Simulation summary

Q: What does r²SCAN give for N at the Σ5 (001) twist grain boundary in fcc Cu (solute coverage of one atom per 0.64 nm²) (remark: not checked against measurements)?
A: The free surface segregation energy E_seg (bulk Cu interstitial reference, most stable site on either fracture surface, exothermic negative) is -1.63 eV.